{"formula": "hexagonal Pb4Bi3(10-12) slab", "sg": "P63/m, no. 176", "xc": "r2SCAN+rVV10", "γ_surf [J/m²]": 0.46}
{"formula": "trigonal CsNdSb4O12", "sg": "P-31m, no. 162", "xc": "r2SCAN meta-GGA", "formation energy [eV atom⁻¹]": -1.95}
{"formula": "monoclinic tin arsenide(001) slab", "sg": "C2/m, no. 12", "xc": "r2SCAN meta-GGA", "ionization potential (IP) [eV]": 5.17}
{"formula": "triclinic Cs6K4Pd3Pt2C10", "sg": "P1, no. 1", "xc": "HSE06 hybrid DFT", "calculated E_g (direct) [eV]": 2.24, "calculated E_g^SOC [eV]": 2.07}
{"formula": "tetragonal Bi4S5", "sg": "I4/m, no. 87", "xc": "r2SCAN+rVV10", "formation energy [eV atom⁻¹]": -0.26}
{"formula": "tetragonal Na2MgSi", "sg": "P4/nmm, no. 129", "xc": "HSE06+D3", "calculated bandgap [eV]": 0.61}
{"formula": "tetragonal Y3Pd7Au2", "sg": "I4/mmm, no. 139", "xc": "r2SCAN meta-GGA", "magnetization M [μB/atom]": 0.00}
{"formula": "chalcopyrite zinc tin nitride", "xc": "r2SCAN+rVV10", "D_calc [g/cm³]": 6.57, "formation energy with respect to competing phases [meV per atom]": 7, "cohesive energy [eV atom⁻¹]": 3.80}